Computed values

* MgYSn₂ in I4/mmm: DFT-PBEsol single-crystal elastic constant C13 42.33 GPa, single-crystal elastic constant C33 116.2 GPa, single-crystal elastic constant C44 35.04 GPa, direction-averaged Drude plasma frequency 5.260 eV, ħω_p,ab 5.366 eV, free-carrier plasma energy in the c direction 5.041 eV
* TiTeHI in R3m: rVV10 single-crystal elastic constant C13 11.88 GPa, single-crystal elastic constant C33 44.70 GPa, single-crystal elastic constant C44 8.96 GPa, VRH Poisson's ratio 0.283
* Ca₂MgTe₃ in P3̄m1: DFT-PBEsol single-crystal elastic constant C13 29.16 GPa, single-crystal elastic constant C33 73.18 GPa, single-crystal elastic constant C44 30.64 GPa, VRH Poisson's ratio 0.252, speed of sound (longitudinal, polycrystalline) 4.113 km/s, polycrystalline transverse sound velocity 2.369 km/s
* MgAg2Te2 in P-3m1: DFT-PBEsol single-crystal elastic constant C13 38.85 GPa, single-crystal elastic constant C33 97.61 GPa, single-crystal elastic constant C44 28.40 GPa, VRH Poisson's ratio 0.332, speed of sound (longitudinal, polycrystalline) 3.548 km/s, polycrystalline transverse sound velocity 1.781 km/s
* Cs₂SnHgCl₆ in R3̄: DFT-r2SCAN single-crystal elastic constant C13 23.88 GPa, single-crystal elastic constant C33 38.24 GPa, single-crystal elastic constant C44 10.94 GPa, VRH Poisson's ratio 0.361, speed of sound (longitudinal, polycrystalline) 3.172 km/s, polycrystalline transverse sound velocity 1.478 km/s
* Hf₂Sn₃S₁₀ in P3̄m1: rVV10 single-crystal elastic constant C13 13.35 GPa, single-crystal elastic constant C33 36.64 GPa, single-crystal elastic constant C44 9.31 GPa, VRH Poisson's ratio 0.252
* YCr₂Ga₂C in P4/mmm: DFT-PBEsol single-crystal elastic constant C13 84.35 GPa, single-crystal elastic constant C33 243.2 GPa, single-crystal elastic constant C44 101.8 GPa, maximum spin magnetic moment on a single atom 0.258 Bohr magnetons, VRH Poisson's ratio 0.229, speed of sound (longitudinal, polycrystalline) 6.625 km/s
* Zn₃Se₂Te in P3m1: DFT-PBEsol single-crystal elastic constant C13 35.28 GPa, single-crystal elastic constant C33 109.4 GPa, single-crystal elastic constant C44 23.40 GPa, VRH Poisson's ratio 0.303, speed of sound (longitudinal, polycrystalline) 4.155 km/s, polycrystalline transverse sound velocity 2.210 km/s
* TiPdAu in I4mm: DFT-HSE06 single-crystal elastic constant C13 135.0 GPa, single-crystal elastic constant C33 284.5 GPa, single-crystal elastic constant C44 77.26 GPa, VRH Poisson's ratio 0.349
* Na₂LiRhH₆ in P3̄m1: DFT-PBEsol single-crystal elastic constant C13 -2.47 GPa, single-crystal elastic constant C33 66.92 GPa, single-crystal elastic constant C44 5.83 GPa, VRH Poisson's ratio 0.218, speed of sound (longitudinal, polycrystalline) 4.063 km/s, polycrystalline transverse sound velocity 2.440 km/s
* ZrV2NbN4 in P4/mmm: DFT-PBEsol (remark: not the ground state) single-crystal elastic constant C13 108.7 GPa, single-crystal elastic constant C33 607.2 GPa, single-crystal elastic constant C44 107.0 GPa, maximum spin magnetic moment on a single atom 0.385 Bohr magnetons, VRH Poisson's ratio 0.267, speed of sound (longitudinal, polycrystalline) 8.268 km/s
* Ti₂ZnGe in P4/mmm: HSEsol single-crystal elastic constant C13 104.0 GPa, single-crystal elastic constant C33 217.9 GPa, single-crystal elastic constant C44 126.8 GPa, VRH Poisson's ratio 0.250, speed of sound (longitudinal, polycrystalline) 6.231 km/s, polycrystalline transverse sound velocity 3.599 km/s
* LiCa₂PO in P4/mmm: DFT-PBEsol single-crystal elastic constant C13 29.70 GPa, single-crystal elastic constant C33 130.3 GPa, single-crystal elastic constant C44 53.29 GPa, VRH Poisson's ratio 0.186, speed of sound (longitudinal, polycrystalline) 7.479 km/s, polycrystalline transverse sound velocity 4.645 km/s
* Cd4ZnS5 in I-4m2: DFT-PBEsol single-crystal elastic constant C13 57.09 GPa, single-crystal elastic constant C33 81.68 GPa, single-crystal elastic constant C44 28.45 GPa, VRH Poisson's ratio 0.360, speed of sound (longitudinal, polycrystalline) 4.365 km/s, polycrystalline transverse sound velocity 2.042 km/s
* Cs2KBr3 in P-3m1: DFT-PBEsol single-crystal elastic constant C13 10.98 GPa, single-crystal elastic constant C33 18.69 GPa, single-crystal elastic constant C44 10.48 GPa, VRH Poisson's ratio 0.296, speed of sound (longitudinal, polycrystalline) 2.465 km/s, polycrystalline transverse sound velocity 1.327 km/s
* TiCuAl₂ in P4/mmm: DFT-r2SCAN single-crystal elastic constant C13 88.07 GPa, single-crystal elastic constant C33 194.8 GPa, single-crystal elastic constant C44 105.3 GPa, VRH Poisson's ratio 0.229, speed of sound (longitudinal, polycrystalline) 7.073 km/s, polycrystalline transverse sound velocity 4.191 km/s
* WCo₂Cu in I4/mmm: DFT-PBEsol single-crystal elastic constant C13 239.2 GPa, single-crystal elastic constant C33 375.8 GPa, single-crystal elastic constant C44 165.4 GPa, VRH Poisson's ratio 0.314, speed of sound (longitudinal, polycrystalline) 5.776 km/s, polycrystalline transverse sound velocity 3.011 km/s
* LiNaCl₂ in I4̄2d: DFT-PBEsol single-crystal elastic constant C13 19.68 GPa, single-crystal elastic constant C33 18.34 GPa, single-crystal elastic constant C44 8.96 GPa, VRH Poisson's ratio 0.401, speed of sound (longitudinal, polycrystalline) 3.811 km/s, polycrystalline transverse sound velocity 1.549 km/s
* Ba2AgP in R3m: DFT (LDA) single-crystal elastic constant C13 22.05 GPa, single-crystal elastic constant C33 47.93 GPa, single-crystal elastic constant C44 20.71 GPa, VRH Poisson's ratio 0.307, speed of sound (longitudinal, polycrystalline) 3.169 km/s, polycrystalline transverse sound velocity 1.673 km/s
* Li₂CdSnBr₆ in R3: DFT-PBEsol single-crystal elastic constant C13 18.62 GPa, single-crystal elastic constant C33 38.11 GPa, single-crystal elastic constant C44 11.06 GPa, VRH Poisson's ratio 0.329, speed of sound (longitudinal, polycrystalline) 2.936 km/s, polycrystalline transverse sound velocity 1.481 km/s
* CsKS in P42/mmc: DFT-PBEsol single-crystal elastic constant C13 10.64 GPa, single-crystal elastic constant C33 31.25 GPa, single-crystal elastic constant C44 3.09 GPa, VRH Poisson's ratio 0.355, speed of sound (longitudinal, polycrystalline) 2.911 km/s, polycrystalline transverse sound velocity 1.380 km/s